KCdFBrCl (space group No. 1) by LC-ωPBE (remark: doubtful: it includes the strain energy of another functional's geometry) → energy per atom referenced to the Pm-ordered phase with 57% unlike pairs 0.089 meV atom⁻¹
BaSrCuAsO (space group No. 8) by AM05 (remark: doubtful: it includes the strain energy of another functional's geometry) → energy per atom referenced to the Pm-ordered phase with 57% unlike pairs 3.265 meV atom⁻¹